DFT results

formula, space group, system, functional, remark, result
tetragonal Hf3ZrO8, P-42m, -1% axial strain in the [001] direction, PBEsol, -, E(ε) − E(0) 1.070 meV atom⁻¹; tension-positive uniaxial stress -3.193 GPa
KNbO3, Amm2, "-2.25% biaxial strain in the (100) plane, other dimensions held", revPBE, doubtful: it includes the strain energy of another functional's geometry, E(ε) − E(0) 44.16 meV atom⁻¹
orthorhombic TiWO5, Amm2, +2.4% biaxial (001) strain at constant perpendicular cell length, PBE, -, E(ε) − E(0) 24.18 meV atom⁻¹; avg. in-plane stress (+ = tension) 11.81 GPa
orthorhombic In2Al2PBi3, Pmm2, +2.4% biaxial (010) strain at constant perpendicular cell length, PBEsol, -, E(ε) − E(0) 11.12 meV atom⁻¹; avg. in-plane stress (+ = tension) 2.229 GPa
trigonal In2NAs, P3m1, "(10-10) biaxial strain, ε = -1.5%", PET-OMAD-S (machine-learned potential), -, E(ε) − E(0) 3.643 meV atom⁻¹; avg. in-plane stress (+ = tension) -1.809 GPa
3R-copper indium oxide, -, -3% axial strain in the [0001] direction, PBE, -, E(ε) − E(0) 9.232 meV atom⁻¹; tension-positive uniaxial stress -6.684 GPa
monoclinic Sn2Sb2Se5, Cm, -1% axial strain in the [100] direction, r2SCAN, -, E(ε) − E(0) 0.476 meV atom⁻¹; tension-positive uniaxial stress -0.508 GPa
tetragonal In3GaTe4, I422, "(001) biaxial strain, ε = +2%", r2SCAN, -, E(ε) − E(0) 3.230 meV atom⁻¹; avg. in-plane stress (+ = tension) 0.794 GPa
orthorhombic cesium tetrabromozincate, Pnma, +1% axial strain in the [010] direction, PET-MAD-S 1.6 (machine-learned potential), -, E(ε) − E(0) 0.226 meV atom⁻¹; tension-positive uniaxial stress 0.180 GPa
cubic Cs4ZnCl6, Im-3m, -3% axial strain in the [001] direction, PET-OMat-S (machine-learned potential), -, E(ε) − E(0) 1.456 meV atom⁻¹; tension-positive uniaxial stress -0.350 GPa
monoclinic Rb4NCl, C2/m, "(001) biaxial strain, ε = -1.2%", LDA, -, E(ε) − E(0) 0.397 meV atom⁻¹; avg. in-plane stress (+ = tension) -0.142 GPa
monoclinic Ti2Nb5, C2/m, "(001) biaxial strain, ε = -2%", MACE-MPA-0 (machine-learned potential), -, E(ε) − E(0) 4.102 meV atom⁻¹; avg. in-plane stress (+ = tension) -1.901 GPa
monoclinic AgAl, Pm, "(001) biaxial strain, ε = -1.5%", PET-OMAD-S (machine-learned potential), -, E(ε) − E(0) 3.395 meV atom⁻¹; avg. in-plane stress (+ = tension) -2.398 GPa
Rb2Zn3GeAs4, C222, +2% biaxial strain in the (001) plane, PBEsol, -, E(ε) − E(0) 2.200 meV atom⁻¹; avg. in-plane stress (+ = tension) 0.793 GPa
A15 Ta3Au, -, "(110) biaxial strain, ε = +3%", PBEsol, doubtful, E(ε) − E(0) 27.39 meV atom⁻¹
tetragonal Sc3In2N5, I4/mmm, "(001) biaxial strain, ε = -3%", PBE, -, E(ε) − E(0) 26.62 meV atom⁻¹; avg. in-plane stress (+ = tension) -12.46 GPa